hybrid DFT (HSE06) gives Zn3Al2As4 in Amm2 a net spin moment of 0.0 μB/atom. DFT (r2SCAN) predicts that a (310)-oriented surface of ordered Mg2Ge0.5Si0.5 in Cmmm (remark: perhaps lowered by a distortion) has an E_surf of 0.6 J m-2. r2SCAN's bands fitted to HSE06's (with spin-orbit coupling) gives CdZnSb2 in Pca21 (temperature: 600, bands: hse06, carriers: holes, doping: 19) a bandgap of the input band structure (HSE06 with SOC) of 0.41 eV. Boltzmann equation in PET-OMat, on a structure that the potential relaxed and DFT didn't predicts that CoCsMn2O6 in P-31m (temperature: 300) (remark: without scattering by spins) has a MLIP-BTE ⟨κ_lat⟩ at 300 K of 27.40 W/(m K), a lattice thermal conductivity along the most conductive direction at 300 K from the Boltzmann transport equation with a machine-learned potential of 40.66 W/(m K), a MLIP-BTE phonon thermal conductivity at 300 K, minimised over all directions of 0.88 W/(m K), a MLIP-based Boltzmann-transport lattice thermal conductivity anisotropy (highest/lowest direction) at 300 K of 46.04, an average isotopically pure lattice thermal conductivity at 300 K (BTE, machine-learning potential) of 27.44 W/(m K) and a lattice thermal conductivity along the a axis at 300 K from the Boltzmann transport equation with a machine learning interatomic potential of 40.66 W/(m K).